DFT results

crystal & space group & functional & bulk modulus [GPa] \\
\hline
Be2Co & I4/mmm & r²SCAN & 179 \\
K3OsTa2O6(BO3)2 & Ima2 & r²SCAN & 162 \\
IrSi2 & Fm-3m & r²SCAN & 201 \\
FeMg2O3 & P21/m & r²SCAN+U & 171 \\
CuIn4O12H9 & P1 & r²SCAN+rVV10 & 110 \\
iron(III) tantalate (FeTaO4) & C2/m & r²SCAN+U+rVV10 & 191 \\
Fe2CdS4 & P-3m1 & r²SCAN+rVV10 & 43 \\
La2Er2Mg2InAl & Fmm2 & r²SCAN & 47 \\
GaMn2N & P63/mmc & GGA-PBEsol & 194 \\
BaGd2O4 & Pnma & r²SCAN & 117 \\
Al12Nb & Im-3 & r²SCAN & 82 \\
tungsten pentoxide (W2O5) & Pmma & r²SCAN+U & 212 \\
Ag2Zr3B4 & R-3m & r²SCAN & 147 \\
K2SrRu2O7 & I4/mmm & r²SCAN & 103 \\
La4NiZr2N7 & Immm & r²SCAN & 121 \\
Zr3O & P6222 & GGA-PBEsol & 140 \\
Bi2SbSe3 & P-3m1 & r²SCAN+D4 & 32 \\
MoGaNa2O4 & R-3m & r²SCAN+U & 119 \\
RhMnTe & F-43m & r²SCAN & 115 \\
Cs3Fe3B4O12 & P-43m & r²SCAN+U & 65 \\
Al2MnLu & Cmcm & r²SCAN & 85 \\
TiV3Co2AlB12 & Imm2 & r²SCAN & 279 \\
LiBeAl2Sb3 & P63 & r²SCAN & 54 \\
ZnCuSiPSe2 & I-42d & r²SCAN+rVV10 & 81 \\